DFT results

Task: estimate the r²SCAN result for CuRu2O6 (P42/mnm).
Answer: ⟨μ_spin(Cu)⟩ including induced moments 0.62 μ_B and ⟨μ_spin(Ru)⟩ including induced moments 0.82 μ_B